When a surface F atom (bonded to Al; 0.1 Å below the adsorbate-free surface's top heavy atom; one of 6 alike) beside intact adsorbed SiMe3(NMe2) on AlN(0001) with 75% F coverage relative to the top-layer Al sites (adsorption density 1.00 nm⁻²) is calculated with r²SCAN ΔSCF on r²SCAN+rVV10 geometries (remark: its lab check passed, but had no case like this; the slab has an unscreened polarization field; the slab's own field lowers the top's lines by roughly 0.55 eV against the substrate's; a bond of the surface opens), the F 1s core ionization energy (relative to the vacuum level of the surface with no adsorbate, calibrated using one experimental peak) is 690.21 eV. We ran HSE06 on gallium vacancy in the vicinity of the interface between a pseudomorphic In0.5Ga0.5As layer and InP(001) (5.2 Å into the In0.5Ga0.5As from interface 1, at a site bonded to 4 As, Fermi level at the VBM of In0.5Ga0.5As, against α-Ga) (remark: one site in one model; a hybrid's energy for a metal is a doubtful reference; not checked against measurements) and found that its formation energy (q = -2) is 4.36 eV and its formation energy (q = -3) is 4.90 eV. When H diffusion toward the bulk at the Al-terminated Al3Ti(110) surface (H coverage 10.0 nm⁻² (7 atoms/cell), the most weakly held adatom going from its lowest-energy surface site to its lowest-energy site at depth ≤2.15 Å, the rest remaining adsorbed, no tunneling) is calculated with rev-vdW-DF2 + harmonic transition-state theory (remark: not checked against measurements), the log10 k (k in s⁻¹) at 200 °C is 8.3, the log10 k (k in s⁻¹) at 300 °C is 9.1 and the log10 k (k in s⁻¹) at 400 °C is 9.7. We ran r²SCAN on Al on Hf's site next to Sr on Hf's site in monoclinic HfO2 (space group P21/c) (charge -3) (remark: such values missed their lab check) and found that its initial-state O 1s core-level binding energy shift relative to the pristine crystal for an atom 1.0 Å from the defect center is -1.67 eV, its initial-state O 1s core-level binding energy shift relative to the pristine crystal for an atom 2.1 Å from the defect center is -0.66 eV, its initial-state O 1s core-level binding energy shift relative to the pristine crystal for an atom 2.3 Å from the defect center is -0.73 eV, its initial-state O 1s core-level binding energy shift relative to the pristine crystal for an atom 2.6 Å from the defect center is -0.94 eV, its initial-state O 1s core-level binding-energy shift relative to the perfect crystal (single atom 3.1 Å from the defect center, lower value of the 2 inequivalent sites at that distance) is -0.86 eV and its O 1s BE shift vs. defect-free bulk in the initial-state approximation (single atom 3.1 Å from the defect centre, higher-valued of 2 environments at this distance) is -0.79 eV. When an O atom (bonded to 3 Ga; 2.07 Å from the defect) at an O vacancy (charge 0; the missing O was bonded to 3 Ga; nearest metals Ga at 2.1 Å, Ga at 2.1 Å, Ga at 2.3 Å, Ga at 3.0 Å and Ga at 3.2 Å) in amorphous Ga2O3 is calculated with HSE06 on r²SCAN geometries (remark: such values missed their lab check; a learned potential made the glass), the ¹⁷O C_Q is 4.88 MHz. We ran HSE06 on Mg on Hf's site next to W on Hf's site in HfZrO4 (space group Pc) (polar orthorhombic phase, Hf and Zr in alternate (001) planes, charge -1, spin 1/2, about C1 symmetry, nucleus: O with 1 W at 2.06 Å, 2 Zr at 2.17 to 2.30 Å and 1 Hf at 2.29 Å, 2.06 Å from the atom with the most spin) and found that its isotropic part of the ¹⁷O hyperfine tensor is 0.40 MHz, its A_dip(¹⁷O) (A∥ = A_iso + 2A_dip) is -4.98 MHz, its eQV_zz/h at the ¹⁷O nucleus is -2.13 MHz, its asymmetry parameter η is 0.66, its Voronoi atomic spin population ρ is 0.039 electrons and its net p-electron spin within the atom's projector augmented-wave sphere is 0.011 electrons. When an O atom (bonded to 3 In and 1 Zn at 2.03 to 2.23 Å) in amorphous In-Ga-Zn-O (In:Ga:Zn = 10:1:1) (undefected host, quenched structure no. 5) is calculated with LAK on r²SCAN geometries (remark: such values missed their lab check; a learned potential made the glass; the sign means little, as η is near 1), the ¹⁷O C_Q is 2.51 MHz. When carbon-site fluorine paired with silicon-site vanadium in 4H-silicon carbide (4H polytype, charge +2, spin 1, on the hexagonal site of C and the quasi-cubic site of Si, about C1 symmetry, nucleus: C with 3 Si at 1.85 to 1.86 Å and 1 V at 1.99 Å, 1.99 Å from the atom with the most spin) is calculated with DD-PBE0 on HSE06 geometries, the carbon-13 contact hyperfine coupling is -13.7 MHz, the ¹³C anisotropic hyperfine parameter b (A∥ = a + 2b) is 0.23 MHz and the Voronoi atomic spin population ρ is -0.013 electrons. We ran r²SCAN+rVV10 on the band of the O-H stretch of weakly hydrogen-bonded OH bonded to Si (the lower in wavenumber of 2 such; one mode per cell) at the reacting site before the step O-HfI3* + H → O-HfI2* + HI (earlier: HfI4 binds at O-H and loses I as HI) on alpha-cristobalite SiO2 (101) surface carrying 4.9 × 10¹⁴ single silanols/cm² (in-plane cell area of 1.6 nm²) (remark: such values missed their lab check in r2SCAN+rVV10; rough for a hydrogen-bonded group) and found that its anharmonic wavenumber estimated from a Morse potential is 3393 1/cm. We ran r²SCAN on Re on Nb's site in Nb4N3 (space group I4/mmm) (the lowest of the inequivalent sites, rich limits set by the pure elements or spontaneous vacancies, ignoring other compounds) (remark: not checked against measurements) and found that its defect formation energy of dissolved Re, Nb-rich chemical potentials, bulk Re reference is 2.14 eV and its defect formation energy of dissolved Re, N-rich chemical potentials, bulk Re reference is 0.51 eV. We ran HISS on interstitial O near the interface of HfO2/SiO2 on Si0.75Ge0.25(001) strained to Si (0.0 Å into the Si0.75Ge0.25 from interface 1, the upper (001) face of Si0.75Ge0.25 against SiO2, bonded to 2 Si at charge 0, bonded to 2 Si at charge -2, Fermi level at the VBM of Si0.75Ge0.25, against O2 molecules) (remark: one site in one model; its rebonding leaves an atom further out short of a bond; not converged with the cell's size; not checked against measurements) and found that its formation energy (q = -1) is -0.74 eV. We ran PW6B95-D3(BJ)//ωB97X-D3(BJ) on the oxidative addition Mo(CO)5(g) + H2S(g) → MoH(SH)(CO)5(g) (remark: the same calculation in ωB97M-V missed its lab check on activation energies) and found that its 298 K activation enthalpy for the singlet channel measured from the separated-reactant asymptote is 4.8 kJ/mol. When a loss peak (mostly the rock of CH3 bonded to O) in the infrared difference spectrum (after less before, reacting groups only, field normal to the surface, 20 cm-1 line width) of the step OMe* + H* → MeOH (earlier: MeOH dissociates at a bond to H) on pristine Ir(111) (in-plane cell area of 1.0 nm²) is calculated with r²SCAN+rVV10 (remark: such values missed their lab check in r2SCAN+rVV10; the product may have lower forms), the harmonic vibrational frequency is 1136 1/cm. When the recoil ejection of CuBr from the surface of Br/Cu(111) at a coverage of 4.6 atoms/nm² (whole CuBr group kicked away from the surface along its normal, ligands shared with neighbours included, 9 Cu-Cu and 2 Br-Cu surface bonds, Cu 2.02 Å below the topmost atom, 0.66 nm² slab cell at 0 K, single trajectory, 5.127 eV recoil) is calculated with r²SCAN molecular dynamics, the rise in potential energy 234.66 fs into the simulation is 4.14 eV and the rise in potential energy 342.28 fs into the simulation is 4.34 eV. When the reaction SiI3N(C(CH3)(NCH3))(CH3)* → SiI2N(C(CH3)(NCH3))(CH3)* + I* on Sc/Si-terminated ScSi(010) (axes c < a < b) is calculated with harmonic transition-state theory on rev-vdW-DF2 (remark: this method missed its lab check on barriers; it probably has a faster way to split; no saddle, as the path falls straight to the products; a reactant or product has no intact minimum; further bonds break past the saddle), the log₁₀(k_−1/s⁻¹), reverse step, per site with θ = 1 for each reacting adsorbate, T = 300 °C is -11.3. When the 36 Ga atoms in a-In-Ga-O (cation ratio In:Ga = 1:1) (undefected host, quenched structure no. 7) is calculated with r²SCAN with semicore states (remark: such values missed their lab check; a learned potential made the glass), the mean absolute C_Q(⁷¹Ga) (all sites) is 18.5 MHz, the mean abs(C_Q) of ⁷¹Ga (25 sites, Ga–O CN = 4) is 18.0 MHz and the mean abs(C_Q) of ⁷¹Ga (11 sites, Ga–O CN = 5) is 19.5 MHz. When indium-site tin paired with a phosphorus vacancy defect in zincblende indium(III) phosphide (charge +1, spin 1/2, about Cs symmetry, nucleus: In with 4 P at 2.55 to 2.57 Å, 7.27 Å from the atom with the most spin, mean of 2 alike) is calculated with DD-PBE0 on HSE06 geometries (remark: this charge is never the stable one; the isotropic part lacks core polarization), the isotropic hyperfine coupling constant a_iso for ¹¹⁵In is 89.0 MHz and the axial component of the ¹¹⁵In hyperfine tensor, (A∥ − a_iso)/2 is 4.55 MHz. When the reaction SiHCl* → SiH* + Cl* (decomposition of an adsorbed fragment; the group's Cl moves to a surface Si atom that is two bonds from its site) bridging the two atoms of one dimer (Si and Si) on otherwise clean Si0.5Ge0.5(001)-2×1, strained to the lattice of Si (−2.0%) (2.36 nm² cell) is calculated with r²SCAN+rVV10 (remark: not checked against measurements; one random arrangement of the alloy), the reaction energy ΔE is 0.01 eV. When N on O's site near the interface of amorphous Al2O3 on amorphous In3GaZn2O8 (0.1 Å into the amorphous In3GaZn2O8 from interface 1) is calculated with HISS (remark: one site in one model; one charge is only metastable; the glass itself may hold the carrier; includes a wider rearrangement of the stack; an unsure charge correction; its depth differs with its charge; the same calculation in HSE06 missed its lab check), the +3/+2 trap level above the valence band edge of amorphous In3GaZn2O8 is 3.26 eV. When a wurtzite Al0.67Sc0.33N(0001) capacitor with short-circuited Mo(110) electrodes (8 cation planes thick, ordered alloy with zigzag chains of the rarer cation, bcc Mo strained to fit the film, single domain, with Y in place of all the outermost cations at its top interface, polarized away from the top interface) is calculated with TASK on r²SCAN+rVV10 geometries (remark: not checked against measurements; carriers spilled into the film in r2SCAN+rVV10, so barriers and fields reflect a pinned band edge, not the interface), the out-of-plane E-field in the film (negative if depolarizing) is 13.1 MV/cm. When In2O3:Te (Ia-3, [Te] = 9.5×10²⁰ cm⁻³, 3.12% of In sites) (neutral impurity under periodic boundary conditions, site surrounded by 6 O, site-symmetry group 3, cell held at the undoped r2SCAN lattice, without spin-orbit coupling) is calculated with TASK on r²SCAN geometries (remark: not checked against measurements; another form is close in energy, and other methods may prefer it), the rigid-band Fermi level above the CBM of the pristine host at the same electron density is 1.110 eV and the D(E_F) for rigid bands of the pure host at matched electron density is 1.6e+21 per eV per cm³. When sulfur-site phosphorus in rocksalt lead sulphide is calculated with DD-RSH-CAM (remark: this method missed its lab check), the highest stable charge state is 0.00 e and the lowest thermodynamically stable charge state is -1 e. When 3C-SiC (F-43m) with S on 1.56% of the Si sites (7.6×10²⁰ cm⁻³) (periodic array of neutral dopants, at the undoped r2SCAN lattice, site symmetry -43m, no spin-orbit coupling) is calculated with LAK on r²SCAN geometries (remark: not checked against measurements; another form is close in energy, and other methods may prefer it), the change in VBM energy due to doping, with the host atom cores as reference is -0.032 eV, the spectral weight retained by the valence band edge is 96 %, the S-projected weight of the valence-band edge is 0.2 %, the ΔE_C on doping (host-core aligned) is -0.139 eV, the conduction-band-edge spectral weight after doping is 96 % and the S character at the bottom of the conduction band is 6.3 %. We ran LAK with a full core hole on r²SCAN geometries on an O atom (neighbours Zn at 1.81 Å (which has 3 O), Ga at 1.86 Å (4 O), Zn at 1.99 Å (4 O); 2.44 Å from the defect) at an O vacancy (charge +2; the missing O was bonded to 1 Ga and 3 Zn; nearest metals Ga at 2.1 Å, Zn at 2.4 Å, Zn at 2.4 Å, Zn at 2.6 Å and Zn at 3.3 Å) in a-Ga-Zn-O (cation ratio Ga:Zn = 1:2) (convolved with a 1 eV broadening function, energies calibrated on the observed peak of ZnO) (remark: such values missed their lab check; a learned potential made the glass; includes a lasting rearrangement of the glass) and found that its E_onset (O K-edge, σ = 0.25 Mb) is 531.42 eV, its center of mass of the O K-edge XAS spectrum between 528 and 548 eV is 538.45 eV, its 1st peak energy in O K-XANES (of 3 peaks) is 535.3 eV, its O K-edge absorption peak energy (2nd of 3 peaks) is 544.4 eV and its position of the 3rd of 3 oxygen K-edge X-ray absorption peaks is 546.6 eV. When tantalum-site sodium in tantalum hemicarbide (space group P-3m1) (rich limits from the elemental reference phases or the onset of spontaneous vacancy formation, neglecting secondary compound phases) is calculated with optB86b-vdW on r²SCAN geometries (remark: not checked against measurements), the defect formation energy of dissolved Na, Ta-rich chemical potentials, bulk Na reference is 4.60 eV and the defect formation energy of dissolved Na, C-rich chemical potentials, bulk Na reference is 3.60 eV. When the step edge parallel to [-12-10] between (10-10) terraces of cobalt (space group P63/mmc) (monolayer-high step on the unreconstructed (20-21) vicinal surface, 7.9 Å wide terraces with closely spaced top two planes, PBEsol minimum-energy edge termination with 8-fold coordinated Co as its least coordinated atom) is calculated with PBEsol (remark: the same calculation in r2SCAN+rVV10 missed its lab check), the E_step per period along the step is 321 meV and the step line energy is 130.7 meV/Å. When diffusion of the pair of substitutional Al and a vacancy on Ta sites along the (11-21) twin boundary in WC-type TaN is calculated with RPBE (remark: not checked against measurements; not relaxed in its magnetic state), the migration barrier along the easiest direction, referenced to bulk is -0.32 eV and the migration barrier in the easiest direction minus the bulk's, plus the segregation energy is -2.28 eV. When the AbbA BcA-stacked SnSSe/GaSe heterobilayer with SnSSe on top (Se-Sn-S from the bottom) (stacking listed bottom to top, anions in uppercase, layers strained to a common in-plane lattice constant) is calculated with rev-vdW-DF2 (remark: not checked against measurements), the computed bandgap is 0.6 eV. When the reaction HI* → H* + I* on Ru(0001) precovered with 0.6 cymene per nm² (1.59 nm² cell, cymene: p-cymene) is calculated with rev-vdW-DF2 (remark: this method missed its lab check on clean surfaces' barriers; the path may rise further; only an estimate, as no saddle converged), the reverse activation barrier from the separately adsorbed products is 2.44 eV. We ran r²SCAN+rVV10 on the reaction ZnEt* → Zn* + Et* (further dissociation; following ZnEt2 → ZnEt* + Et*; the grafted Zn is bonded to three Al of the surface) on pristine Al(111) surface (A = 1.10 nm² per surface cell) (remark: not checked against measurements) and found that its activation energy barrier (E_a) is 0.71 eV and its reverse activation barrier E_a(rev) is 0.31 eV. We ran r²SCAN+rVV10 on the reaction Si-O + H2S → Si-SH + H-O of one molecule with one Si-O bond in non-crystalline silicon oxycarbide containing 9 atom % C but no H (simulation cell Si42C10O64) (with the unreacted molecule near a typical 1.63 Å bond between the Si to be attacked (4 O neighbors) and the leaving O (2 Si neighbors, bond angle 134°)) (remark: the glass is a bond-switching model) and found that its Bader charge on the attacked Si atom is 3.26 e, its Bader charge of the leaving oxygen is -1.63 e, its partial charge (Bader) on the molecule's S is 0.07 e and its q_Bader(transferred H) is -0.02 e. We ran r²SCAN on a gallium-on-arsenic antisite in zincblende gallium(III) arsenide (overall spin moment 1 μB when the defect charge is -1, 0 μB when it is -2) (remark: such energies were too low in their lab check) and found that its vertical emission energy for radiative electron capture at charge state -1 is 0.21 eV, its vertical optical ionization energy, electron to the conduction band, initial charge state -2 is 0.54 eV, its vertical emission energy for radiative hole capture at charge state -2 is 0.42 eV and its vertical absorption energy for exciting a valence band electron to the defect at charge -1 is 0.75 eV.